[DFT-PBE] Mn₃Cu₃AsSb₂ [P3m1]: density of states N(E) averaged over approximately EF ± 0.2 eV = 0.494 states/eV per atom, DOS spin polarization near EF = -24.77 %, largest local magnetic moment (spin contribution) = 3.816 Bohr magnetons
[DFT-PBE] NbZr₂TaSi₄ [Pmmm]: density of states N(E) averaged over approximately EF ± 0.2 eV = 0.526 states/eV per atom
[SCAN] Nb₂S₅ [Cmmm]: density of states N(E) averaged over approximately EF ± 0.2 eV = 0.535 states/eV per atom
[r²SCAN+rVV10] Pb₂Ir₃Se₂ [R3̄m]: density of states N(E) averaged over approximately EF ± 0.2 eV = 0.268 states/eV per atom
[DFT (r2SCAN)] PtNbS₂Se₂ [C2/m], at the lattice parameters of VPtS₂Se₂: density of states N(E) averaged over approximately EF ± 0.2 eV = 0.601 states/eV per atom
[MS2] GaIn₂Sb₃ [P3m1] (remark: doubtful): density of states N(E) averaged over approximately EF ± 0.2 eV = 0.018 states/eV per atom
[DFT (LDA)] rock-salt titanium nitride: density of states N(E) averaged over approximately EF ± 0.2 eV = 0.418 states/eV per atom, average electron speed at the Fermi level = 7.119 10⁵ m/s
[DFT (LDA)] NiAg [Pm-3m] (remark: doubtful): density of states N(E) averaged over approximately EF ± 0.2 eV = 1.200 states/eV per atom, DOS spin polarization near EF = -40.55 %